Calculated properties

SiMe3(NEt2) adsorbed on amorphous SiO2 with 2.1 OSiMe3 and 2.1 OH per nm², molecular adsorption, coverage 0.69 nm⁻²; HSE06-D3//r²SCAN+rVV10 (remark: not checked against measurements; one small patch, and a learned potential made the glass; the surface is metastable, as it has a lower form); adsorption energy E<sub>ads</sub> (negative = exothermic) -0.74 eV
Cr(CO)<sub>6</sub> adsorbed on the fluorinated α-Al<sub>2</sub>O<sub>3</sub>(0001) surface with a bridging F density of 15.3 nm⁻², molecular adsorption, coverage 0.73 nm⁻²; rev-vdW-DF2//r²SCAN+rVV10 (remark: not checked against measurements); adsorption energy E<sub>ads</sub> (negative = exothermic) -0.29 eV
CF<sub>3</sub> adsorbate on a clean TiO<sub>2</sub>(101) substrate (anatase phase), molecular adsorption, coverage 0.86 nm⁻²; r²SCAN+rVV10 (remark: not checked against measurements; a self-trapped state could be lower; the gap nearly closes, so it's sensitive to the cell and method); adsorption energy E<sub>ads</sub> (negative = exothermic) -2.07 eV
SO<sub>2</sub> on a (2×2)-O overlayer at fcc hollows on Ir(111), θ_O = 1/4 ML, molecular adsorption, coverage 0.98 nm⁻²; vdW-DF2 (remark: not checked against measurements; a bond of the surface opens); adsorption energy E<sub>ads</sub> (negative = exothermic) -0.77 eV
MoOCl<sub>4</sub>* on Cl-precovered Mo(110), 5.3 Cl nm⁻², simulation cell of 1.12 nm² in the surface plane; optB88-vdW//rev-vdW-DF2 (remark: the same calculation in rev-vdW-DF2 missed its lab check on clean surfaces; the layer rearranges into a higher form than its reference, and a lower one may exist; it may split as it lands); E<sub>ads</sub> (negative if bound) -4.48 eV
acetylacetone (enol) adsorbed on Si(100)-(2×1), with one NH2 and one H on each dimer, and every NH2 on the same side of the row, molecular adsorption, coverage 0.85 nm⁻²; rev-vdW-DF2//r²SCAN+rVV10 (remark: not checked against measurements; at best metastable, as a reacted form is lower in r2SCAN+rVV10); adsorption energy E<sub>ads</sub> (negative = exothermic) -0.51 eV
ethanethiol adsorbed on clean RuAl(110), molecular adsorption, coverage 1.00 nm⁻²; r²SCAN+rVV10 (remark: this method missed its lab check; at best metastable, as a reacted form is lower in r2SCAN+rVV10); adsorption energy E<sub>ads</sub> (negative = exothermic) -1.85 eV
CH<sub>3</sub>CCH on Ni-terminated δ-Ni<sub>2</sub>Si(100), axes b < a < c; r²SCAN+rVV10//rev-vdW-DF2 (remark: the same calculation in rev-vdW-DF2 missed its lab check); E<sub>ads</sub> (negative if bound) -2.25 eV; reaction energy of formation from gaseous CH<sub>4</sub> and gaseous H<sub>2</sub> 3.06 eV
trisilylamine adsorbed on Ru(0001), with a quarter layer of O in hcp hollows (2×2), molecular adsorption, coverage 0.99 nm⁻²; rev-vdW-DF2 (remark: not checked against measurements; at best metastable, as a reacted form is lower in r2SCAN+rVV10); adsorption energy E<sub>ads</sub> (negative = exothermic) -1.33 eV
atomic O adsorbed on TiN(111), with a full layer of O in the places of the next N, and H on one O in three, areal density of adsorbates: 1.08 nm⁻²; RPBE (remark: not checked against measurements; an idealized termination; a bond of the surface opens); adsorption energy E<sub>ads</sub> (negative = exothermic) -6.19 eV; adsorption energy relative to ½ O<sub>2</sub> -3.29 eV
BH<sub>2</sub>N(C(CH<sub>3</sub>)(NCH<sub>3</sub>))(CH<sub>3</sub>) adsorbate on the Cu(111) slab; optB88-vdW//rev-vdW-DF2 (remark: the same calculation in rev-vdW-DF2 missed its lab check); E<sub>ads</sub> (negative if bound) -1.20 eV; reaction energy of formation from gaseous BH<sub>3</sub>, NH<sub>3</sub>, CH<sub>4</sub> and H<sub>2</sub> 1.89 eV
Hdmap adsorbed on Si-terminated NiSi2(111), Hdmap: 1-dimethylamino-2-propanol; rev-vdW-DF2 (remark: this method missed its lab check); E<sub>ads</sub> (negative if bound) -1.06 eV; reaction energy of formation from gaseous CH<sub>4</sub>, H<sub>2</sub>O, NH<sub>3</sub> and H<sub>2</sub> 3.45 eV
ZnEt2 adsorbed on bare hexagonal La2O3(0001), molecular adsorption, coverage 0.83 nm⁻²; RPBE-D3//r²SCAN+rVV10 (remark: not checked against measurements); adsorption energy E<sub>ads</sub> (negative = exothermic) -0.73 eV
NH3 adsorbed on Si0.5Ge0.5(100)-(2×1), with one Cl on each dimer atom, coverage 0.82 per nm², intact; rev-vdW-DF2//r²SCAN+rVV10 (remark: not checked against measurements; one random arrangement of the alloy); adsorption energy E<sub>ads</sub> (negative = exothermic) -0.48 eV
HfCl4 adsorbed on bare bixbyite In2O3(111), coverage 0.56 per nm², intact; RPA@PBEsol//r²SCAN+rVV10 (remark: not checked against measurements; partly dissociated, with a bond stretched by over 18%; at best metastable, as a reacted form is lower in r2SCAN+rVV10); adsorption energy E<sub>ads</sub> (negative = exothermic) -2.58 eV
Al(CH3CH(CH2)CH3)2(EtCp) adsorbed on Al/Ni-terminated NiAl(110); rev-vdW-DF2 (remark: this method missed its lab check; some starts fell apart, so it may be short-lived); E<sub>ads</sub> (negative if bound) -1.23 eV; formation energy relative to Al(s), CH<sub>4</sub>(g) and H<sub>2</sub>(g) 10.81 eV
HF/β-Si<sub>3</sub>N<sub>4</sub>(0001) with 6.0 NH<sub>2</sub> and 6.0 NH per nm², molecular adsorption, coverage 0.67 nm⁻²; rev-vdW-DF2//r²SCAN+rVV10 (remark: not checked against measurements); adsorption energy E<sub>ads</sub> (negative = exothermic) -0.73 eV
HCOOH on clean AlN(10-10), molecular adsorption, coverage 1.08 nm⁻²; r²SCAN+rVV10 (remark: not checked against measurements; at best metastable, as a reacted form is lower in r2SCAN+rVV10); adsorption energy E<sub>ads</sub> (negative = exothermic) -2.48 eV
H2S adsorbed on chlorinated monoclinic HfO2(-111), with 2.3 terminal Cl and 6.9 bridging Cl per nm², coverage 0.76 per nm², intact; RPA+rSE@PBEsol//r²SCAN+rVV10 (remark: not checked against measurements); adsorption energy E<sub>ads</sub> (negative = exothermic) -0.25 eV
Al/Co-terminated CoAl(110) with adsorbed AlH<sub>2</sub>(CH<sub>3</sub>); RPBE//rev-vdW-DF2 (remark: the same calculation in rev-vdW-DF2 missed its lab check); E<sub>ads</sub> (negative if bound) -3.11 eV; formation energy relative to Al(s), CH<sub>4</sub>(g) and H<sub>2</sub>(g) -1.56 eV
C<sub>2</sub>H<sub>2</sub> bound to the Si-terminated (210) face of HfSi (unit cell with b < c < a); optB88-vdW//rev-vdW-DF2 (remark: the same calculation in rev-vdW-DF2 missed its lab check); E<sub>ads</sub> (negative if bound) -2.29 eV; reaction energy of formation from gaseous CH<sub>4</sub> and gaseous H<sub>2</sub> 2.14 eV
SiMe3(NEt2) adsorbed on bare Cu2O(111), molecular adsorption, coverage 0.81 nm⁻²; RPBE-D3//r²SCAN+rVV10 (remark: not checked against measurements; the surface is metastable, as it has a lower form); adsorption energy E<sub>ads</sub> (negative = exothermic) -1.80 eV
CH<sub>3</sub>NCH<sub>2</sub> on Si-terminated NbSi<sub>2</sub>(10-12); rev-vdW-DF2 (remark: this method missed its lab check); E<sub>ads</sub> (negative if bound) -1.84 eV; reaction energy to form it from the gases CH<sub>4</sub>, NH<sub>3</sub> and H<sub>2</sub> 1.26 eV
B2H6 adsorbed on a free monolayer of MoS2, coverage 0.72 per nm², intact; r²SCAN+rVV10 (remark: not checked against measurements); adsorption energy E<sub>ads</sub> (negative = exothermic) -0.21 eV
SiMe2Cl2 adsorbed on hydroxylated monoclinic ZrO2(-111), with 4.5 bridging OH per nm², molecular adsorption, coverage 0.75 nm⁻²; rev-vdW-DF2//r²SCAN+rVV10 (remark: not checked against measurements; partly dissociated, with a bond stretched by over 18%; at best metastable, as a reacted form is lower in r2SCAN+rVV10; a bond of the surface opens); adsorption energy E<sub>ads</sub> (negative = exothermic) -0.64 eV
SiH<sub>2</sub>Cl<sub>2</sub> over fluorinated β-Ga<sub>2</sub>O<sub>3</sub>(010) bearing F at 2.9 nm⁻² in terminal and 8.7 nm⁻² in bridging sites, molecular adsorption, coverage 0.73 nm⁻²; rev-vdW-DF2//r²SCAN+rVV10 (remark: not checked against measurements; the surface is metastable, as it has a lower form; at best metastable, as a reacted form is lower in r2SCAN+rVV10); adsorption energy E<sub>ads</sub> (negative = exothermic) -0.64 eV
SO<sub>2</sub> on clean NiSi(010) (Pnma setting, b the shortest axis), molecular adsorption, coverage 0.89 nm⁻²; vdW-DF2 (remark: not checked against measurements; the thin slab distorts; the surface is metastable, as it has a lower form); adsorption energy E<sub>ads</sub> (negative = exothermic) -2.36 eV
NH<sub>3</sub>* on Cl-precovered Rh(111), 4.0 Cl nm⁻², simulation cell of 1.01 nm² in the surface plane; r²SCAN+rVV10//rev-vdW-DF2 (remark: the same calculation in rev-vdW-DF2 missed its lab check on clean surfaces; the slab's lower magnetic state isn't used); E<sub>ads</sub> (negative if bound) -1.36 eV; adsorption energy difference from the bare surface (positive if weaker) -0.10 eV
AlMe3 adsorbed on Ge(100)-(2×1), with one OH and one H on each dimer, and every OH on the same side of the row, molecular adsorption, coverage 0.78 nm⁻²; RPA@PBEsol//r²SCAN+rVV10 (remark: not checked against measurements; counts from the monomer, though the vapour can be largely dimers; at best metastable, as a reacted form is lower in r2SCAN+rVV10); adsorption energy E<sub>ads</sub> (negative = exothermic) -1.33 eV
CF<sub>3</sub>COOH/θ-TaN(0001), bare Ta termination, molecular adsorption, coverage 1.12 nm⁻²; r²SCAN+rVV10 (remark: this method missed its lab check; the surface is metastable, as it has a lower form; at best metastable, as a reacted form is lower in r2SCAN+rVV10); adsorption energy E<sub>ads</sub> (negative = exothermic) -3.12 eV